DFT results

Q: What does r²SCAN+rVV10 give for URbS2 (#166)?
A: The energy of formation is -1.8 eV per atom.

Q: What does r²SCAN + spin-orbit coupling give for Co3La2As4 (#115)?
A: The orbital moments (spins along c, La) is -0.003 μB and the orbital moments (spins along a, La) is -0.002 μB.